1. Y2Ru3Sn5 [Ibam]: r2SCAN absorption of a small sphere in water (400 to 700 nm) 11 μm²/μm³, absorption of a small sphere in water (700 to 1350 nm) 4.7 μm²/μm³
2. Zr-Ta compound ZrTa3 [Cmmm, orthorhombic]: r2SCAN states at the Fermi level per eV per atom of its element (Zr 4d) 1.43, states at the Fermi level per eV per atom of its element (Ta 5d) 1.10